With DD-RSH-CAM, we obtain for rhodium replacing titanium (Rh_Ti) in rhombohedral barium metatitanate (remark: the carriers may be the host's own; a charge may not be stable; a further charge may be stable) a lowest stable charge of -3 e.

With hybrid DFT (HSE06), we obtain for hafnium replacing aluminum (Hf_Al) in ordered Ga0.75Al0.25P (space group P-43m) (an ordered alloy) (remark: a charge may not be stable; this method missed its lab check) a lowest stable charge of -1 e.